Calculated properties

| formula | system | theory | remark | defect transition level (+1/0) above E_V of In0.5Ga0.5As [eV] |
|---|---|---|---|---|
| dangling bond on an As atom bonded to one Al, one Ga and one In, near the interface of Al2O3 with As-terminated In0.5Ga0.5As(001) | within In0.5Ga0.5As at 0.8 Å from interface 2, formed by Al2O3 and the lower In0.5Ga0.5As(001) surface terminated by arsenic | HISS | one site in one model; a metastable level in HSE06; the defect moves or rebonds away from this site; the carrier is trapped on other atoms nearby; the same calculation in HSE06 failed its lab check on Si and SiC | 0.71 |